Calculations on TaNbB4 (tantalum niobium boride) in Cmmm, orthorhombic with HSEsol+SOC (remark: doubtful: it includes the strain energy of another functional's geometry) yield an energy relative to the P6/mmm order of -0.323 meV/atom.

With DFT-r2SCAN, we obtain for K2Fe2AlGaH12 in C2, monoclinic (+3% biaxial strain parallel to (001)) an energy relative to the unstrained cell of 4.707 meV/atom and a mean in-plane stress, positive in tension of 2.510 GPa.